First-principles data

Task: estimate the HSE06 result for hexagonal Hg(10-10) surface in #194 (11.0 Å thick film) (remark: doubtful: it includes the strain energy of another functional's geometry).
Answer: surface formation energy 0.06 J m⁻²

Q: What does HSE06 give for monoclinic intermetallic Mg2YGa4(100) surface in #15 (8.1 Å thick film) (remark: doubtful: it includes the strain energy of another functional's geometry)?
A: The surface formation energy is 0.98 J m⁻².

Task: estimate the LDA result for Ag(Al)[0] (site 3 of 3) in monoclinic intermetallic YAg7Al5 in #5 (26-atom supercell).
Answer: electronic density of states near the Fermi level (within about 0.4 eV) 0.329 states/eV per atom

Q: What does rev-vdW-DF2 give for Bi(Cu)[0] in tetragonal intermetallic Pd9Cu2Bi in #123 (24-atom supercell)?
A: The electronic density of states near the Fermi level (within about 0.4 eV) is 0.797 states/eV per atom.

Task: estimate the HSE12s result for F(S) (site 1 of 3) in monoclinic TaMoS3Se in #8 (1 out of 18).
Answer: electronic density of states near the Fermi level (within about 0.4 eV) 0.343 states/eV per atom

Task: estimate the PBEsol result for monoclinic intermetallic Ti2WCu4Al in #11.
Answer: electronic density of states near the Fermi level (within about 0.4 eV) 0.668 states/eV per atom, shear modulus (VRH average) 52.49 GPa, modulus of elasticity (Hill average) 141.8 GPa, Poisson's ratio from the Hill-averaged bulk and shear moduli 0.351, longitudinal sound speed in the polycrystalline material 5.169 km s⁻¹ and polycrystalline shear wave velocity 2.479 km s⁻¹

Task: estimate the LDA result for Zn(Fe) in B2 CoFe (1 out of 16).
Answer: electronic density of states near the Fermi level (within about 0.4 eV) 0.971 states/eV per atom, spin polarisation in the vicinity of the Fermi level -64.77 %, total spin moment m_s of the cell 66.69 μ_B and maximum atom-resolved spin moment 2.644 μ_B

Task: estimate the TASK result for Te(As) in tetragonal Ca4AsS2Cl in #139 (1 out of 4).
Answer: calculated largest energy gap near the Fermi level 2.383 eV and calculated occupied-unoccupied gap 0.000 eV

Task: estimate the PBEsol result for IrRh2Pt in R-3m.
Answer: electronic density of states near the Fermi level (within about 0.2 eV) 1.276 states/eV per atom, avg. Fermi velocity v_F 4.668 10⁵ m/s, shear modulus (VRH average) 163.6 GPa, modulus of elasticity (Hill average) 418.3 GPa, elastic stiffness c11 572.3 GPa and elastic stiffness c12 206.8 GPa

Task: estimate the SevenNet-0 (machine-learned potential) result for cubic intermetallic CaZn(110) surface in #221 (20.4 Å thick film).
Answer: surface formation energy 0.49 J m⁻²

Q: What does r2SCAN give for the (110) surface of Tl2RuCl2Br4 in C2/m (11.3 Å film)?
A: The ionization potential (IP) is 6.11 eV.

Task: estimate the r2SCAN result for Ta(As)[0] (5-fold site) in monoclinic tantalum arsenide (TaAs2) in #12 (36-atom supercell).
Answer: average nearest-neighbor outward relaxation at the defect site 0.072 Å and maximum host-atom displacement Δr_max 0.195 Å

Task: estimate the r2SCAN+D3(BJ)-ATM result for Hf2Ta2NbC5 in I4/mmm.
Answer: enthalpy of formation -0.91 eV/atom

Q: What does PBEsol+SOC give for a (001) film of Fe4Zn3 (about 10 Å thick ({100} on the underlying cubic axes))?
A: The electronic density of states near the Fermi level (within about 0.2 eV) is 0.814 states/eV per atom, the maximum atom-resolved spin moment is 2.189 μ_B and the maximum absolute m_orb over all atomic sites is 0.051 μ_B.

Q: What does LDA give for a neutral Hg vacancy (site 2 of 3) in Hg3Zn3Se2Te4 in Cm (36-atom cell, from the pure elements) (remark: doubtful: it includes the strain energy of another functional's geometry)?
A: The ΔE_f is 1.31 eV.

Task: estimate the LDA result for a neutral P vacancy (site 1 of 4) in InGa3P3As in Cm (32-atom cell).
Answer: calculated largest energy gap near the Fermi level 0.624 eV and calculated occupied-unoccupied gap 0.000 eV